| crystal | system | method | remark | initial-state O 1s core-level shift (CLS) from the mean O binding energy in the defect-free film [eV] | O 1s binding energy shift without final-state effects, relative to the same atom in the absence of the defect [eV] |
|---|---|---|---|---|---|
| a-InGaZnO4 | O atom (bonded to 1 In and 2 Ga; 3.11 Å from the defect) (the higher in shift of 2 such) at an O vacancy holding one H (charge -1; as H on metal; the missing O was bonded to 3 In and 1 Zn; nearest metals Zn at 1.6 Å, In at 1.9 Å, In at 2.4 Å, In at 2.4 Å and Ga at 3.5 Å) | r²SCAN | not checked against measurements; a learned potential made the glass; metals trap two of the electrons, and in HSE06 such forms are almost never as stable as charge +1; without the cell's charged background, about 0.2 eV higher per unit of positive charge; with the core hole its sign may differ | 0.45 | -0.01 |